formula	symmetry	system	functional	result
In2SnI6	R3	-	SevenNet-0+D3(BJ) (machine-learned potential)	formation energy -0.78 eV/atom
triclinic MgGaAlSe₂TeS	P1	100% unlike-species pairs, P1 ordering	B1WC	calculated bandgap 2.85 eV
Y5TiZn6	Immm	-	r2SCAN	formation energy -0.32 eV/atom
triclinic CaAg₂PbSSe₃	P1	pressurized to 1 GPa	PBEsol	longest Se–X distance (X = first-shell neighbor) 3.241 Å; volumetric change -2.603 %
tetragonal TiTa₄Hf₅	P4/mmm	-	PBEsol	mean atomic volume 19.3 Å³ per atom
rhombohedral Fe₂Co₂Si	R-3m	-	r2SCAN	formation energy -0.30 eV/atom
rhombohedral GaLuO₃	R3m	-	rev-vdW-DF2	electron band mass 0.24 mₑ
tetragonal Ru₂Ni₉As	P4/mmm	-	MGGAC	average DOS within approximately ±0.4 eV of the Fermi level 1.463 states/eV per atom